Q: What does PBEsol on HSE06 geometries give for S on O's site in InGaZnO4 (P2/m) (Ga and Zn ordered in rows, charge +3, spin 1/2, on the O site with 3 In and 1 Zn at a mean 2.12 Å, about C1 symmetry, nucleus: Zn with 3 O at 1.85 to 1.99 Å and 1 S at 2.37 Å, 2.37 Å from the atom with the most spin) (remark: this charge is never the stable one; the isotropic part lacks core polarization)?
A: The isotropic ⁶⁷Zn hyperfine coupling a is 1.53 MHz and the axial ⁶⁷Zn hyperfine coupling b (A∥ = a + 2b) is 3.42 MHz.

Q: What does DD-PBE0 on HSE06 geometries give for N<sub>O</sub> in ZnO (charge 0, spin 1/2, about Cs symmetry, nucleus: Zn with 1 N at 1.96 Å and 3 O at 1.97 to 1.99 Å, 1.96 Å from the atom with the most spin) (remark: its structure isn't quite that of the measured centre; the isotropic part lacks core polarization)?
A: The isotropic ⁶⁷Zn hyperfine coupling a is -14.6 MHz and the axial ⁶⁷Zn hyperfine coupling b (A∥ = a + 2b) is 4.22 MHz.